First-principles data

[GAM] ordered Hf₀.₅Zr₀.₅N (No. 194): calculated band gap = 0.0 eV
[r²SCAN] ordered BaAg₂Sn₀.₅Ge₁.₅ (No. 115), V_{Ag}⁰ (site 2 of 3), relative to the pure elements, supercell of 40 atoms: formation energy = 1.1 eV
[SG4] MoNi2, (001) film, about 11 Å thick: density of states within about 0.2 eV of the Fermi level = 1.046 states/eV per atom
[PBEsol] MgLa₄N (No. 2): density of states within about 0.4 eV of the Fermi level = 1.017 states/eV per atom
[PET-MAD-S 1.6 (machine-learned potential)] TiWMo2Si8 (P4/mmm), neutral Ti vacancy, 48-atom cell, from the pure elements: formation energy = 4.4 eV
[PBEsol] B20 FeSi, Ni_{Fe}, 1 out of 16: substitution energy = 0.1 eV
[PBEsol+SOC] PdNi₃ (101̄0) surface (No. 166), 3.7 Å thick: work function = 5.0 eV
[PBEsol] MgCoAs (010) surface (No. 62), 5.9 Å thick: work function = 4.2 eV
[HSE06+D3(BJ)] NbW₃S₆Se₂ (No. 156): density of states within about 0.4 eV of the Fermi level = 0.169 states/eV per atom
[PBEsol] RhCu₃Ga₃ (No. 176): lowest optical phonon at the zone centre (negative if imaginary) = 68.87 cm⁻¹
[HSE06] MgSc₂Ge₂ (101) surface (No. 127), 12.0 Å thick: density of states within about 0.2 eV of the Fermi level = 0.318 states/eV per atom
[optB86b-vdW] TiPt3S8 (P-3m1), Bi substituting for Pt (site 1 of 2), 1 in 12 (remark: doubtful: it includes the strain energy of another functional's geometry): substitution energy = 1.5 eV
[HISS] AgSn₂As₃ (010) surface (No. 9), 12.8 Å thick: calculated band gap = 0.3 eV
[r2SCAN+D3(BJ)-ATM] Cu2ZnSnSe4 (I-42m), Ir substituting for Cu, 1 in 8 (remark: doubtful: it includes the strain energy of another functional's geometry): substitution energy = 2.5 eV
[r2SCAN+SOC] Cs₂PdS₂ (010) surface (No. 71), 14.7 Å thick: surface energy = 0.5 J/m2
[MS-B86bl] L12 Ni₃Si, Bi_{Si}, 1 out of 8: substitution energy = 3.2 eV